Simulation summary

Ti3WCN [Imm2] / rev-vdW-DF2 / electronic density of states near the Fermi level (within about 0.2 eV): 0.449 states/eV per atom
WSTe [P-3m1], +0.8% biaxial strain in the (0001) plane / PET-MAD-S 1.6+D3(BJ) (machine-learned potential) / volume per atom: 21.8 Å^3/atom